Simulation summary

At the RPBE level, a Mg2Cu(001) slab (space group No. 70) shows an adsorption energy of H by RPBE of -0.15 eV.
According to RPBE, a MgCu4In(100) slab (space group No. 216) has an adsorption energy of H by RPBE of -0.18 eV, an adsorption energy of CH3 by RPBE of 0.99 eV and an adsorption energy of H less that of CH3 by RPBE of -1.17 eV.
At the RPBE level, a ThUPt4(001) slab (space group No. 129) shows an adsorption energy of H by RPBE of -0.54 eV, an adsorption energy of CO by RPBE of -0.61 eV and an adsorption energy of H less that of CO by RPBE of 0.07 eV.
According to RPBE, a pyrite-type palladium diarsenide(100) slab has an adsorption energy of H by RPBE of 0.02 eV, an adsorption energy of CO by RPBE of -0.23 eV and an adsorption energy of H less that of CO by RPBE of 0.24 eV.
According to RPBE, a Hf3NbC2N2(01-15) slab (space group No. 166) has an adsorption energy of H by RPBE of -1.00 eV, an adsorption energy of N by RPBE of -0.80 eV and an adsorption energy of H less that of N by RPBE of -0.20 eV.
At the RPBE level, a ScNi2Si2(103) slab (space group No. 139) shows an adsorption energy of H by RPBE of -0.23 eV.
According to RPBE, a UAu2Pb(001) slab (space group No. 139) has an adsorption energy of H by RPBE of 0.18 eV, an adsorption energy of CO by RPBE of -0.84 eV and an adsorption energy of H less that of CO by RPBE of 1.01 eV.
According to RPBE, the (100) surface of Ba2Pd2In (space group C2/c) has an adsorption energy of H by RPBE of -0.49 eV, an adsorption energy of N by RPBE of 0.48 eV and an adsorption energy of H less that of N by RPBE of -0.96 eV.